DFT results

[r²SCAN ΔSCF on r²SCAN+rVV10 geometries] hydroxylated monoclinic HfO2(-111) surface (2.3 terminal OH/nm², 2.3 bridging OH/nm²), surface Hf atom (bonded to 6 O, and to O of the adsorbate; 1.6 Å below the adsorbate-free surface's top heavy atom) beside the adsorbed product of the step O-H* + O-Zr(OH)3* → (O)2Zr(OH)2* + H2O (earlier: ZrCl4 binds at O-H and loses Cl as HCl, then H2O replaces the grafted group's Cl with OH, releasing HCl (three times)), areal coverage of 0.76 per square nanometer (remark: its lab check passed, but had no case like this; the product may have lower forms; less sure for a transition metal in a compound): Hf 4f7/2 chemical shift referenced to the substrate's own Hf 4f7/2 line = 0.27 eV, Hf 4f7/2 BE shift from the substrate line (initial-state part only) = 0.19 eV, final-state contribution to the Hf 4f7/2 core-level shift relative to the substrate peak = 0.08 eV